Simulation summary

Compound; System; Functional; Wiberg index of the scissile Cd–S bond to the leaving group; Charge of the central Cd in Knizia's intrinsic atomic orbital scheme [e]; IAO partial charge of the leaving sulfur atom [e]; Wiberg bond order (WBO) of the new cadmium–chlorine bond
the intermediate in the aqueous cleavage of the Cd-S bond of Cd(OH)(H2O)2-SH (a cluster model of CdS) by HCl; "3 further explicit waters, etchant at 1 mol/L, its parts already together, a path on which the metal first binds the new group; at this point: with the bond whole and a new group other than water on the metal"; ωB97M-V/SMD//B3LYP-D4; 0.39; 1.43; -0.76; 0.25